Computed values

[rev-vdW-DF2//r2SCAN+rVV10] bare TiC(100) slab, reaction RuO4 → RuO3* + O*, 1.21 nm² cell (remark: not checked against measurements): ΔE_rxn (separated reactants → adsorbed products) = -4.61 eV
[transition-state theory on optB88-vdW//r2SCAN+rVV10] bare W(110), H2 adsorbed on a full inhibitor layer of 1,3-dimethylimidazol-2-ylidene (bound by IMe → C5H7N2* + ½ H2; 3.4 per nm²), 1.48 nm² cell, gas at 10 Pa (remark: r2SCAN+rVV10 missed its lab check on layers' densities and losses): base-10 logarithm of the equilibrium fractional coverage of the intact adsorbate at 250 °C, without reactions = -7.2
[transition-state theory on rev-vdW-DF2//r2SCAN+rVV10] bare Mo(110), MoF6 adsorbed on a full inhibitor layer of 3-hexyne (bound by hexyne → C6H9* + ½ H2; 3.3 per nm²), 1.54 nm² cell (remark: not checked against measurements; it binds more strongly between the inhibitors; the adsorbed precursor is ionized, so this holds only at about one per cell; with estimated vibrations): Arrhenius activation energy for molecular desorption (400 °C) = 1.06 eV, log10 k_des (k_des in s⁻¹) for desorption of the intact molecule at 250 °C = 5.0, log10 k_des (k_des in s⁻¹) for desorption of the intact molecule at 400 °C = 7.4, log10 k_des (k_des in s⁻¹) for desorption of the intact molecule at 550 °C = 8.8
[rev-vdW-DF2//r2SCAN+rVV10] bare Cu(111) slab, reaction Hf(MeCp)2Me2 → Hf(MeCp)2Me* + Me* (Hf(MeCp)2Me2 = dimethylbis(methylcyclopentadienyl)hafnium) at a full inhibitor layer of butanethiol (bound by BuSH → C4H9S* + ½ H2; 6.1 per nm²), less one molecule per cell,, 1.48 nm² cell (remark: not checked against measurements; a product has no bond to the surface, and might desorb; a surface atom is drawn up, over an unknown barrier; the inhibitors move aside, over an unknown barrier): ΔE_rxn (separated reactants → adsorbed products) = 1.60 eV
[r2SCAN+rVV10] bare TiN(100) slab, reaction AlH3(NMe3) → AlH3* + NMe3* (AlH3(NMe3) = trihydrido(trimethylamine)aluminium) at a full inhibitor layer of aniline (bound by aniline → C6H6N* + ½ H2; 4.5 per nm²), 1.78 nm² cell (remark: not checked against measurements; a higher saddle may lie on the way; from a constrained structure, not a true saddle; the inhibitors move aside, over an unknown barrier): E_TS relative to the separated reactants = 2.01 eV, ΔE_TS, inhibited minus uninhibited surface, each at its best site = 3.50 eV
[r2SCAN+rVV10] bare cubic TaN(100), distorted, HfCl4 adsorbed on a full inhibitor layer of 3-hexyne (bound by hexyne → C6H9* + ½ H2; 3.2 per nm²), 1.54 nm² cell (remark: the ideal slab's distortion is peculiar to this cell): d_min(Hf_molecule–H_inhibitor) = 2.95 angstrom, precursor Hf height above the top non-hydrogen atom of the undisturbed layer = 2.1 angstrom, Bader net charge of the adsorbate = 0.00 e
[r2SCAN+rVV10] a-HfO2 slab with 6.7 surface OH per nm², reaction C2H5S* + H2O → EtSH + OH* at a full inhibitor layer of ethanethiol (bound by EtSH + OH* → C2H5S* + H2O; 3.3 per nm²), 1.19 nm² cell (remark: one patch of a glass that a learned potential made; the reference surface relaxed to a lower form): d_O-Hf (new bond, product state) = 2.40 angstrom
[r2SCAN+rVV10] a-Al2O3 slab with 7.2 surface OH per nm², MoCl5 adsorbed on a full inhibitor layer of phenylphosphonic acid (bound by PhPO3H2 + OH* → PC6H6O3* + H2O; 3.6 per nm²), less one molecule per cell,, 1.11 nm² cell (remark: one patch of a glass that a learned potential made; the reference layer relaxed to a lower form; the slab has a lower form): d_min(Cl_molecule–H_inhibitor) = 2.13 angstrom, d_min(Mo_molecule–O_inhibitor) = 2.18 angstrom, precursor Mo height above the top non-hydrogen atom of the undisturbed layer = -1.1 angstrom, Bader net charge of the adsorbate = -0.17 e
[transition-state theory on ωB97M-V//r2SCAN+rVV10] (101)-oriented α-cristobalite SiO2 capped with 4.9 OCH3 per nm² of surface, reaction Ru(tmm)(CO)3 → Ru(tmm)(CO)2* + CO (Ru(tmm)(CO)3 = tricarbonyl(trimethylenemethane)ruthenium), 1.63 nm² cell, gas at 10 Pa (remark: r2SCAN+rVV10 missed its lab check on sticking probabilities): Arrhenius activation energy of the reaction from the adsorbed state at 250 °C = 1.65 eV, log10 k_fwd (k_fwd in s⁻¹, adsorbed reactant) at 250 °C = -3.0, log k_b (base 10, backward reaction, s⁻¹) at 250 °C = 7.4, log10 of the reactive sticking coefficient at 250 °C = -15.6
[optB88-vdW//r2SCAN+rVV10] amorphous WO3, OH coverage 4.1 nm⁻² (native WOx model), reaction O-H* + Mo(MeCp)(CO)2(NO) → O-Mo(CO)2(NO)* + MeCpH (Mo(MeCp)(CO)2(NO) = dicarbonyl(methylcyclopentadienyl)(nitrosyl)molybdenum), 1.46 nm² cell (remark: not checked against measurements; one patch of a glass that a learned potential made): ΔE_rxn (separated reactants → adsorbed products) = -0.83 eV, ΔE_rxn (separated reactants → separated products) = -0.01 eV, desorption energy of the gaseous by-product = 0.81 eV
[transition-state theory on r2SCAN+rVV10] pristine W-terminated WC(0001) surface, reaction Hf(NMe2)4 → C8H23HfN4* + H* (by C-H scission; Hf(NMe2)4 = tetrakis(dimethylamido)hafnium) at a full inhibitor layer of aniline (bound by aniline → C6H6N* + ½ H2; 3.4 per nm²), less one molecule per cell,, 0.88 nm² cell, gas at 10 Pa (remark: not checked against measurements; assumes that the H is carried off; crowded by its periodic images; the layer has a lower form; with estimated vibrations): log10(r_net / s⁻¹) per site at 150 °C, competing reactions neglected = 3.4, log10(r_net / s⁻¹) per site at 250 °C, competing reactions neglected = 1.5, log10(r_net / s⁻¹) per site at 350 °C, competing reactions neglected = 0.1
[transition-state theory on HSE06-D3(BJ)//r2SCAN+rVV10] a-InGaZnO4 slab with 6.9 surface OH per nm², reaction HfCp(NMe2)3 → Hf(C5H5)(NMe2)2* + NMe2* (with further changes of bonds; HfCp(NMe2)3 = (cyclopentadienyl)tris(dimethylamido)hafnium), 1.16 nm² cell, gas at 10 Pa (remark: r2SCAN+rVV10 missed its lab check on sticking probabilities; a lower path may exist; crowded by its periodic images; one patch of a glass that a learned potential made; the slab has a lower form; with estimated vibrations): log10 k_fwd (k_fwd in s⁻¹, adsorbed reactant) at 250 °C = 1.7
[RPBE//r2SCAN+rVV10] bare Ru(0001) slab, H2 adsorbed on a full inhibitor layer of (diethylamino)trimethylsilane (bound by SiMe3(NEt2) → SiC7H18N* + ½ H2; 1.9 per nm²), 1.57 nm² cell (remark: r2SCAN+rVV10 missed its lab check on layers' densities and losses; includes a rearrangement of the surface; the adsorbed molecule has a nearly broken bond): energy of molecular adsorption, with negative values meaning bound = 0.09 eV
[transition-state theory on rev-vdW-DF2//r2SCAN+rVV10] a-Ta2O5 slab with 4.7 surface OH per nm², reaction Mo(MeCp)(CO)2(NO) → Mo(MeCp)(CO)(NO)* + CO (Mo(MeCp)(CO)2(NO) = dicarbonyl(methylcyclopentadienyl)(nitrosyl)molybdenum), 1.27 nm² cell, gas at 10 Pa (remark: this method missed its lab check on sticking probabilities; one patch of a glass that a learned potential made; other bonds change too; the slab has a lower form; with estimated vibrations): log10 k_fwd (k_fwd in s⁻¹, adsorbed reactant) at 250 °C = -1.9
[optB88-vdW//r2SCAN+rVV10] hydrogen-terminated silicon (110) surface with one H atom on each topmost Si, reaction Si-H* + Hf(NEtMe)4 → Si-NEtMe* + HfH(NEtMe)3 (Hf(NEtMe)4 = tetrakis(ethylmethylamido)hafnium), 1.25 nm² cell (remark: r2SCAN+rVV10 missed its lab check on barriers; crowded by its periodic images; from a constrained structure, not a true saddle): activation barrier from the adsorbed state = 1.51 eV
[transition-state theory on optB88-vdW//r2SCAN+rVV10] amorphous Si3N4 with 4.3 NH2 and 4.3 NH per nm², carrying the product of N-H* + MoO2(acac)2 → N-MoO2(acac)* + Hacac, reaction MoO2(acac)* + H2 → MoHO2* + Hacac, 2.33 nm² cell, gas at 10 Pa (remark: not checked against measurements; its edge-sharing tetrahedra may be unusually reactive; one patch of a glass that a learned potential made; the precursor's own reaction is doubtful; the reference surface relaxed to a lower form; the slab has a lower form): log10(r_net / s⁻¹) per site at 150 °C, competing reactions neglected = -13.5, log10(r_net / s⁻¹) per site at 250 °C, competing reactions neglected = -10.4, log10(r_net / s⁻¹) per site at 350 °C, competing reactions neglected = -8.3, log10(r_net / s⁻¹) per site at 450 °C, competing reactions neglected = -6.7